Calculated properties

| crystal | symmetry | functional | remark | highest-frequency Γ mode without LO–TO splitting [cm^-1] |
|---|---|---|---|---|
| tetragonal ZnTlAlS$_{4}$ | I-4 | PET-OMAD-S (machine-learned potential) | without LO-TO splitting | 427 |